Computed values

UPd4Al [F-43m, cubic] | MACE-MPA-0 (machine-learned potential) (remark: without LO-TO splitting) | highest Γ-point phonon frequency 287 1/cm
LiCuIn2Se4 [I-42m, tetragonal] | MACE-MPA-0 (machine-learned potential) (remark: without LO-TO splitting) | highest Γ-point phonon frequency 344 1/cm